Simulation summary

[PBEsol] orthorhombic BaSr2Ag12 intermetallic (space group Fmmm, #69): enthalpy of formation = -0.1 eV atom⁻¹